methyl-functionalized amorphous SiO₂ (model of SiOCH) with 2.8 Si-CH₃/nm² and 1.4 OH/nm², reaction O-H* + Ru(EtCp)2 → O-Ru(EtCp)* + EtCpH (Ru(EtCp)2 = bis(ethylcyclopentadienyl)ruthenium) at a full inhibitor layer of acetic acid (bound by AcOH + OH* → C2H3O2* + H2O; 0.7 per nm²), 1.45 nm² cell, gas at 10 Pa by transition-state theory on r²SCAN+rVV10 (remark: not checked against measurements; one patch of a glass that a learned potential made; the slab may have a lower form; with estimated vibrations) => log10(r_net / s⁻¹) per site at 150 °C, competing reactions neglected -25.1, log10(r_net / s⁻¹) per site at 250 °C, competing reactions neglected -19.5, log10(r_net / s⁻¹) per site at 350 °C, competing reactions neglected -15.7
bare Cu(111), reaction MoCl5 → MoCl5* (between the inhibitors) at a full inhibitor layer of butanethiol (bound by BuSH → C4H9S* + ½ H2; 6.1 per nm²), less one molecule per cell,, 1.48 nm² cell, gas at 10 Pa by transition-state theory on r²SCAN+rVV10 (remark: not checked against measurements; each molecule is taken to wait as the bound ion; from a constrained structure, not a true saddle; the adsorbed precursor is ionized, so this holds only at about one per cell; the product can fall back, so it assumes a further step that takes 1 s; the top may be a constrained point on the way into the layer; with estimated vibrations) => log10(r_net / s⁻¹) per site at 250 °C, competing reactions neglected 1.6, log10(r_net / s⁻¹) per site at 400 °C, competing reactions neglected 0.4, log10(r_net / s⁻¹) per site at 550 °C, competing reactions neglected -2.0
amorphous Si₃N₄ with 4.3 NH₂ and 4.3 NH per 100 Å² of surface, reaction N-H* + Hf(MeCp)2Me(OMe) → N-Hf(MeCp)2Me* + MeOH (Hf(MeCp)2Me(OMe) = methoxo(methyl)bis(methylcyclopentadienyl)hafnium), 1.16 nm² cell, gas at 10 Pa by transition-state theory on r²SCAN+rVV10 (remark: this method missed its lab check on sticking probabilities; its edge-sharing tetrahedra may be unusually reactive; one patch of a glass that a learned potential made; the slab has a lower form) => log10(r_net / s⁻¹) per site at 150 °C, competing reactions neglected -4.4, log10(r_net / s⁻¹) per site at 250 °C, competing reactions neglected -4.5, log10(r_net / s⁻¹) per site at 350 °C, competing reactions neglected -4.6, log10(r_net / s⁻¹) per site at 450 °C, competing reactions neglected -4.6
a-Al₂O₃ with a surface OH coverage of 7.2 per nm², reaction O-H* + Mo(NtBu)2(NMe2)2 → O-Mo(NtBu)(NHtBu)(NMe2)2* (Mo(NtBu)2(NMe2)2 = bis(tert-butylimido)bis(dimethylamido)molybdenum), 2.22 nm² cell, gas at 10 Pa by transition-state theory on r²SCAN+rVV10 (remark: this method missed its lab check on sticking probabilities; a lower path may exist; a proton moves first, over the path's highest saddle; includes a surface proton's move; one patch of a glass that a learned potential made; the product can fall back, so it assumes a further step that takes 1 s; the product is barely a minimum; the slab has a lower form) => log10(r_net / s⁻¹) per site at 150 °C, competing reactions neglected -0.4, log10(r_net / s⁻¹) per site at 250 °C, competing reactions neglected -4.1, log10(r_net / s⁻¹) per site at 350 °C, competing reactions neglected -6.7, log10(r_net / s⁻¹) per site at 450 °C, competing reactions neglected -8.6
W(110) (clean surface), reaction SiH(NMe2)3 → Si(NMe2)3* + H* (SiH(NMe2)3 = tris(dimethylamino)silane) at a full inhibitor layer of aniline (bound by aniline → C6H6N* + ½ H2; 2.0 per nm²), less one molecule per cell,, 1.48 nm² cell, gas at 10 Pa by transition-state theory on r²SCAN+rVV10 (remark: not checked against measurements; from a constrained structure, not a true saddle; with estimated vibrations) => log10(r_net / s⁻¹) per site at 150 °C, competing reactions neglected 4.3, log10(r_net / s⁻¹) per site at 250 °C, competing reactions neglected 4.3, log10(r_net / s⁻¹) per site at 350 °C, competing reactions neglected 4.2
Ru(0001) (clean surface), reaction Hf(OiPr)4 → C12H27HfO4* + H* (by C-H scission; Hf(OiPr)4 = tetraisopropoxohafnium) at a full inhibitor layer of butanethiol (bound by BuSH → C4H9S* + ½ H2; 5.7 per nm²), 1.57 nm² cell, gas at 10 Pa by transition-state theory on rev-vdW-DF2//r²SCAN+rVV10 (remark: not checked against measurements; from a constrained structure, not a true saddle; the final products' energy is unknown; the inhibitors move aside, over an unknown barrier; with estimated vibrations) => log10(r_net / s⁻¹) per site at 150 °C, competing reactions neglected -42.7, log10(r_net / s⁻¹) per site at 250 °C, competing reactions neglected -35.5, log10(r_net / s⁻¹) per site at 350 °C, competing reactions neglected -30.5
a-HfO₂ with a surface OH coverage of 6.7 per nm², reaction O-H* + Hf(NEtMe)4 → O-Hf(NEtMe)3* + HNEtMe (Hf(NEtMe)4 = tetrakis(ethylmethylamido)hafnium) at a full inhibitor layer of bis(dimethylamino)dimethylsilane (bound by SiMe2(NMe2)2 + H* → SiC4H12N* + C2H7N; 1.7 per nm²), less one molecule per cell,, 1.19 nm² cell, gas at 10 Pa by transition-state theory on rev-vdW-DF2//r²SCAN+rVV10 (remark: not checked against measurements; crowded by its periodic images; one patch of a glass that a learned potential made; other bonds change too; with estimated vibrations) => log10(r_net / s⁻¹) per site at 150 °C, competing reactions neglected 4.1, log10(r_net / s⁻¹) per site at 250 °C, competing reactions neglected 2.8, log10(r_net / s⁻¹) per site at 350 °C, competing reactions neglected 1.2